Compound, Symmetry, Case, Method, Remark, Result
NiCuSb2, P-3m1, -, RPBE + Boltzmann transport, the same calculation in r2SCAN missed its lab check, "electron mean free path λ along a at 295 K, from the ρλ product and the phonon-limited resistivity 11.3 nm; phonon-limited electron mean free path at 295 K along the c axis, calculated as ρλ divided by the phonon-limited resistivity 9.88 nm; λ_e along a (current-weighted, T = 295 K) 12.0 nm; current-weighted electron MFP along c at 295 K 11.1 nm"
"Pt(111) slab, initially bare, with H surface coverage of 15.0 atoms per square nanometre", -, cell area 0.80 nm², r2SCAN+rVV10, "a rebuilt layer, which a real surface needn't reach; r2SCAN+rVV10's magnetism here may be an artefact", "avg. Bader partial charge, added H on 1 Pt 0.03 e; d_H-Pt (avg.), added H bound to 1 Pt 1.541 Å"